DFT results

compound	space group	functional	result
tetragonal Sc2SnS4	P4/mmm, tetragonal	PET-OMat-S (machine-learned potential)	elastic constant C44 26.41 GPa; Hill-averaged Poisson ratio 0.254
hexagonal Zr3Ir2RhGa3	P-62m, hexagonal	PET-OMat-S (machine-learned potential)	elastic constant C44 90.38 GPa; Hill-averaged Poisson ratio 0.312; longitudinal wave velocity of the polycrystalline aggregate 4.852 km/s; polycrystalline transverse sound velocity 2.535 km/s; Debye temperature from elastic wave velocities 326.5 K
ZrTl2Ga	Fmmm	PET-MAD-S 1.6 (machine-learned potential)	elastic constant C44 29.38 GPa; Hill-averaged Poisson ratio 0.288; longitudinal wave velocity of the polycrystalline aggregate 3.310 km/s; polycrystalline transverse sound velocity 1.805 km/s; Debye temperature from elastic wave velocities 214.6 K
MgMnNi2N	P4/mmm	SevenNet-0 (machine-learned potential)	elastic constant C44 27.17 GPa; Hill-averaged Poisson ratio 0.385; longitudinal wave velocity of the polycrystalline aggregate 5.489 km/s; polycrystalline transverse sound velocity 2.372 km/s; Debye temperature from elastic wave velocities 354.5 K
Pt4PdCu7	P-3m1	SevenNet-l3i5 (machine-learned potential)	elastic constant C44 49.44 GPa; Hill-averaged Poisson ratio 0.354
rhombohedral PtNi2Ge4	R-3m, rhombohedral	PET-OMat-S (machine-learned potential)	elastic constant C44 58.87 GPa; Hill-averaged Poisson ratio 0.325; longitudinal wave velocity of the polycrystalline aggregate 4.565 km/s; polycrystalline transverse sound velocity 2.325 km/s; Debye temperature from elastic wave velocities 309.8 K
tetragonal BeCd4S5	I-4, tetragonal	PET-OMAD-S+D3(BJ) (machine-learned potential)	elastic constant C44 31.33 GPa; maximum zone-centre vibrational frequency of the computational cell 523.4 cm⁻¹; Hill-averaged Poisson ratio 0.357; longitudinal wave velocity of the polycrystalline aggregate 4.564 km/s; polycrystalline transverse sound velocity 2.150 km/s; Debye temperature from elastic wave velocities 259.3 K
rhombohedral KPtF6	R-3, rhombohedral	SevenNet-0 (machine-learned potential)	elastic constant C44 4.90 GPa; Hill-averaged Poisson ratio 0.332; longitudinal wave velocity of the polycrystalline aggregate 2.310 km/s; polycrystalline transverse sound velocity 1.159 km/s; Debye temperature from elastic wave velocities 155.5 K
tetragonal Hf4ZnGa	P4/mcc, tetragonal	PET-OMat-S (machine-learned potential)	elastic constant C44 59.85 GPa; Hill-averaged Poisson ratio 0.316; longitudinal wave velocity of the polycrystalline aggregate 3.781 km/s; polycrystalline transverse sound velocity 1.963 km/s; Debye temperature from elastic wave velocities 242.1 K
rhombohedral SrCoNi2	R-3m, rhombohedral	MACE-MPA-0 (machine-learned potential)	elastic constant C44 14.83 GPa; Hill-averaged Poisson ratio 0.287; longitudinal wave velocity of the polycrystalline aggregate 4.558 km/s; polycrystalline transverse sound velocity 2.490 km/s; Debye temperature from elastic wave velocities 309.1 K
tetragonal CoNi3	P4/mmm, tetragonal	MEAM (force field)	elastic constant C44 126.7 GPa; Hill-averaged Poisson ratio 0.294; longitudinal wave velocity of the polycrystalline aggregate 6.031 km/s; polycrystalline transverse sound velocity 3.258 km/s; Debye temperature from elastic wave velocities 487.3 K
hexagonal NaBC	P-6m2, hexagonal	PET-OMAD-S (machine-learned potential)	elastic constant C44 37.07 GPa; Hill-averaged Poisson ratio 0.297; longitudinal wave velocity of the polycrystalline aggregate 10.83 km/s; polycrystalline transverse sound velocity 5.816 km/s; Debye temperature from elastic wave velocities 913.8 K
rhombohedral Ti5Mo2C7	R-3m, rhombohedral	PET-OMAD-S (machine-learned potential)	elastic constant C44 173.0 GPa; Hill-averaged Poisson ratio 0.268
tetragonal Co4Pt3Pd	P4/mmm, tetragonal	MACE-MPA-0 (machine-learned potential)	elastic constant C44 132.6 GPa; Hill-averaged Poisson ratio 0.293
rhombohedral Zr8Ga4BC3	R-3m, rhombohedral	PET-OMAD-S (machine-learned potential)	elastic constant C44 80.69 GPa; maximum zone-centre vibrational frequency of the computational cell 629.5 cm⁻¹; mixing enthalpy with respect to R-3m Zr2GaC and R-3m Zr2GaB 0.694 meV atom⁻¹; Hill-averaged Poisson ratio 0.247; longitudinal wave velocity of the polycrystalline aggregate 5.721 km/s; polycrystalline transverse sound velocity 3.315 km/s
hexagonal Zr3PtCu2Al3	P-62m, hexagonal	MACE-MPA-0 (machine-learned potential)	elastic constant C44 74.63 GPa; Hill-averaged Poisson ratio 0.295; longitudinal wave velocity of the polycrystalline aggregate 5.094 km/s; polycrystalline transverse sound velocity 2.747 km/s; Debye temperature from elastic wave velocities 353.2 K
rhombohedral HfTeH2	R3m, rhombohedral	SevenNet-l3i5 (machine-learned potential)	elastic constant C44 41.61 GPa; Hill-averaged Poisson ratio 0.323; longitudinal wave velocity of the polycrystalline aggregate 3.679 km/s; polycrystalline transverse sound velocity 1.883 km/s; Debye temperature from elastic wave velocities 256.4 K
rhombohedral CoPt2Ni2	R3m, rhombohedral	MACE-MPA-0 (machine-learned potential)	elastic constant C44 60.79 GPa; Hill-averaged Poisson ratio 0.338; longitudinal wave velocity of the polycrystalline aggregate 4.804 km/s; polycrystalline transverse sound velocity 2.374 km/s; Debye temperature from elastic wave velocities 335.2 K
rhombohedral Mn2FeCo	R3m, rhombohedral	MEAM (force field)	elastic constant C44 39.26 GPa; Hill-averaged Poisson ratio 0.362; longitudinal wave velocity of the polycrystalline aggregate 5.406 km/s; polycrystalline transverse sound velocity 2.517 km/s; Debye temperature from elastic wave velocities 369.8 K
Sr2YCu3O6	P4/mmm	MACE-MPA-0 (machine-learned potential)	elastic constant C44 8.37 GPa; Hill-averaged Poisson ratio 0.363; longitudinal wave velocity of the polycrystalline aggregate 5.016 km/s; polycrystalline transverse sound velocity 2.328 km/s; Debye temperature from elastic wave velocities 321.9 K
tetragonal TiZnBi	I4/mmm, tetragonal	PET-OMat-S (machine-learned potential)	elastic constant C44 18.66 GPa; Hill-averaged Poisson ratio 0.329; longitudinal wave velocity of the polycrystalline aggregate 3.300 km/s; polycrystalline transverse sound velocity 1.668 km/s; Debye temperature from elastic wave velocities 201.5 K
tetragonal Ir2CoZn	P4mm, tetragonal	SevenNet-l3i5 (machine-learned potential)	elastic constant C44 118.8 GPa; Hill-averaged Poisson ratio 0.323; longitudinal wave velocity of the polycrystalline aggregate 4.562 km/s; polycrystalline transverse sound velocity 2.334 km/s; Debye temperature from elastic wave velocities 326.6 K
RbLiTeCl6	P312	PET-OMat-S (machine-learned potential)	elastic constant C44 5.39 GPa; Hill-averaged Poisson ratio 0.309; longitudinal wave velocity of the polycrystalline aggregate 2.772 km/s; polycrystalline transverse sound velocity 1.457 km/s; Debye temperature from elastic wave velocities 152.2 K
NaAgGaBO4	I-4	GGA-PBEsol	elastic constant C44 69.35 GPa; maximum zone-centre vibrational frequency of the computational cell 845.7 cm⁻¹; mixing enthalpy with respect to I-4 Ag2GaBO4 and I-4 Na2GaBO4 -1.640 meV atom⁻¹; Hill-averaged Poisson ratio 0.336; longitudinal wave velocity of the polycrystalline aggregate 6.020 km/s; polycrystalline transverse sound velocity 2.995 km/s
Ga4BAs3Sb2	R3m	GGA-PBEsol	elastic constant C44 38.40 GPa; Hill-averaged Poisson ratio 0.252; calculated Vickers hardness (empirical relation) 6.151 GPa; longitudinal wave velocity of the polycrystalline aggregate 4.720 km/s; polycrystalline transverse sound velocity 2.717 km/s; Debye temperature from elastic wave velocities 316.8 K
tetragonal Zr4CoPt	P4/mcc, tetragonal	EAM (force field)	elastic constant C44 40.74 GPa; Hill-averaged Poisson ratio 0.397; longitudinal wave velocity of the polycrystalline aggregate 4.379 km/s; polycrystalline transverse sound velocity 1.808 km/s; Debye temperature from elastic wave velocities 226.1 K
tetragonal Co4Ni	I4/m, tetragonal	PET-OMat-S (machine-learned potential)	elastic constant C44 139.2 GPa; Hill-averaged Poisson ratio 0.263; longitudinal wave velocity of the polycrystalline aggregate 5.719 km/s; polycrystalline transverse sound velocity 3.241 km/s; Debye temperature from elastic wave velocities 484.9 K
HgZn2Te3	I-4m2	PET-MAD-S 1.6 (machine-learned potential)	elastic constant C44 27.74 GPa; Hill-averaged Poisson ratio 0.304; longitudinal wave velocity of the polycrystalline aggregate 3.334 km/s; polycrystalline transverse sound velocity 1.770 km/s; Debye temperature from elastic wave velocities 188.1 K
hexagonal Ti4C2PSe	P-6m2, hexagonal	PET-OMAD-S (machine-learned potential)	elastic constant C44 166.7 GPa; Hill-averaged Poisson ratio 0.210; longitudinal wave velocity of the polycrystalline aggregate 8.036 km/s; polycrystalline transverse sound velocity 4.868 km/s; Debye temperature from elastic wave velocities 688.1 K
Cs2ThI6	P-3m1	PET-MAD-S 1.6+D3(BJ) (machine-learned potential)	elastic constant C44 1.35 GPa; Hill-averaged Poisson ratio 0.343
CaZnAsH	R-3m	PET-OMat-S (machine-learned potential)	elastic constant C44 36.59 GPa; Hill-averaged Poisson ratio 0.206; longitudinal wave velocity of the polycrystalline aggregate 5.071 km/s; polycrystalline transverse sound velocity 3.085 km/s; Debye temperature from elastic wave velocities 385.9 K
trigonal HfPd3Al2	P-3m1, trigonal	SevenNet-0 (machine-learned potential)	elastic constant C44 21.93 GPa; Hill-averaged Poisson ratio 0.433; longitudinal wave velocity of the polycrystalline aggregate 4.492 km/s; polycrystalline transverse sound velocity 1.541 km/s; Debye temperature from elastic wave velocities 206.9 K